Hf<sub>5</sub>AlN<sub>4</sub> (hafnium aluminum nitride) in I4/m, 6 GPa by r²SCAN+SOC → density of states within about 0.2 eV of the Fermi energy 0.291 states/eV per atom
Ga3NAs2 in P3m1, +2.4% biaxial strain in the (10-10) plane by HSE → density of states within about 0.2 eV of the Fermi energy 0.061 states/eV per atom, E<sub>strain</sub> 10.50 meV per atom, average of the two in-plane principal stresses (tension taken as positive) 3.646 GPa